{"compound": "a-Si3N4 with 4.3 NH2/nm² and 4.3 NH/nm²", "system": "MoCl5 adsorbed on a full inhibitor layer of methanesulfonic acid (bound by MeSO3H + NH2* → CH3SO3* + NH3; 3.4 per nm²), less one molecule per cell,, lateral cell area: 1.16 nm²", "method": "r2SCAN+rVV10", "remark": "one patch of a glass that a learned potential made; the slab has a lower form", "nearest-neighbor distance from the molecule's Cl to surface H [Å]": 2.52, "shortest distance from the molecule's Mo to an inhibitor's O [Å]": 2.22, "vertical distance of the precursor's Mo above the undisturbed layer's highest heavy atom [Å]": 0.5, "adsorbate net charge from Bader analysis [e]": -0.13}
{"compound": "SiOCH, modeled as methylated amorphous SiO2 with 2.8 Si-CH3 and 1.4 OH per nm²", "system": "chlorotrimethylsilane adsorbed, lateral cell area: 1.45 nm²", "method": "r2SCAN+rVV10", "remark": "one patch of a glass that a learned potential made; the slab may have a lower form", "nearest-neighbor distance from the molecule's Cl to surface H [Å]": 2.21, "adsorbate net charge from Bader analysis [e]": 0.04}
{"compound": "Cu2O(100) with 5.6 bridging OH per nm² (a model of copper's native oxide)", "system": "HfCl4 adsorbed on a full inhibitor layer of aniline (bound by aniline + OH* → C6H6N* + H2O; 4.2 per nm²), less one molecule per cell,, 1.43 nm² cell", "method": "r2SCAN+rVV10", "nearest-neighbor distance from the molecule's Cl to surface H [Å]": 2.36, "shortest distance from the molecule's Hf to an inhibitor's C [Å]": 2.82, "nearest-neighbor distance from the molecule's Hf to surface O [Å]": 2.27, "vertical distance of the precursor's Hf above the undisturbed layer's highest heavy atom [Å]": -1.8, "adsorbate net charge from Bader analysis [e]": -0.14}
{"compound": "OH-terminated amorphous TiO2 (4.1 OH nm⁻²)", "system": "MoCl5 adsorbed on a full inhibitor layer of acetic acid (bound by AcOH + OH* → C2H3O2* + H2O; 4.1 per nm²), less one molecule per cell,, lateral cell area: 1.46 nm²", "method": "r2SCAN+rVV10", "remark": "one patch of a glass that a learned potential made", "nearest-neighbor distance from the molecule's Cl to surface H [Å]": 2.35, "nearest-neighbor distance from the molecule's Mo to surface O [Å]": 2.17, "vertical distance of the precursor's Mo above the undisturbed layer's highest heavy atom [Å]": 1.4, "adsorbate net charge from Bader analysis [e]": -0.12}
{"compound": "amorphous HfO2 with 6.7 OH per nm²", "system": "MoCl5 adsorbed on a full inhibitor layer of bis(dimethylamino)dimethylsilane (bound by SiMe2(NMe2)2 + H* → SiC4H12N* + C2H7N; 1.7 per nm²), 1.19 nm² cell", "method": "r2SCAN+rVV10", "remark": "one patch of a glass that a learned potential made", "nearest-neighbor distance from the molecule's Cl to surface H [Å]": 2.35, "vertical distance of the precursor's Mo above the undisturbed layer's highest heavy atom [Å]": -0.6, "adsorbate net charge from Bader analysis [e]": -0.40}
{"compound": "OH-terminated amorphous Al2O3 (7.2 OH nm⁻²)", "system": "MoO2Cl2 adsorbed on a full inhibitor layer of 1,3-diisopropylimidazol-2-ylidene (bound by IiPr → IiPr*; 0.9 per nm²), lateral cell area: 1.11 nm²", "method": "r2SCAN+rVV10", "remark": "one patch of a glass that a learned potential made; the slab has a lower form", "nearest-neighbor distance from the molecule's Cl to surface H [Å]": 2.26, "nearest-neighbor distance from the molecule's O to surface H [Å]": 1.89, "nearest-neighbor distance from the molecule's Mo to surface O [Å]": 2.07, "vertical distance of the precursor's Mo above the undisturbed layer's highest heavy atom [Å]": -1.6, "adsorbate net charge from Bader analysis [e]": -0.20}
{"compound": "OH-terminated amorphous Ta2O5 (4.7 OH nm⁻²)", "system": "MoO2Cl2 adsorbed on a full inhibitor layer of trimethoxy(propyl)silane (bound by Si(nPr)(OMe)3 + H* → SiC5H13O2* + CH4O; 1.6 per nm²), less one molecule per cell,, lateral cell area: 1.27 nm²", "method": "r2SCAN+rVV10", "remark": "one patch of a glass that a learned potential made; the slab has a lower form", "nearest-neighbor distance from the molecule's Cl to surface H [Å]": 2.34, "nearest-neighbor distance from the molecule's O to surface H [Å]": 1.75, "nearest-neighbor distance from the molecule's Mo to surface O [Å]": 2.14, "vertical distance of the precursor's Mo above the undisturbed layer's highest heavy atom [Å]": 0.5, "adsorbate net charge from Bader analysis [e]": -0.11}
{"compound": "amorphous MoO3 with 4.1 OH/nm² (model of the native oxide on Mo)", "system": "MoO2Cl2 adsorbed on a full inhibitor layer of (dimethylamino)trimethylsilane (bound by SiMe3(NMe2) + H* → SiC3H9* + C2H7N; 2.7 per nm²), lateral cell area: 1.46 nm²", "method": "r2SCAN+rVV10", "remark": "a surface atom is drawn up, over an unknown barrier; one patch of a glass that a learned potential made", "nearest-neighbor distance from the molecule's Cl to surface H [Å]": 2.03, "nearest-neighbor distance from the molecule's Mo to surface O [Å]": 2.02, "vertical distance of the precursor's Mo above the undisturbed layer's highest heavy atom [Å]": -0.1, "adsorbate net charge from Bader analysis [e]": -0.15}
{"compound": "amorphous WO3 with 4.1 OH per nm² (a model of tungsten's native oxide)", "system": "MoCl5 adsorbed on a full inhibitor layer of butylphosphonic acid (bound by BuPO3H2 + OH* → PC4H10O3* + H2O; 1.4 per nm²), less one molecule per cell,, 1.46 nm² cell", "method": "r2SCAN+rVV10", "remark": "one patch of a glass that a learned potential made", "nearest-neighbor distance from the molecule's Cl to surface H [Å]": 2.05, "shortest distance from the molecule's Mo to an inhibitor's O [Å]": 2.03, "vertical distance of the precursor's Mo above the undisturbed layer's highest heavy atom [Å]": -0.3, "adsorbate net charge from Bader analysis [e]": -0.14}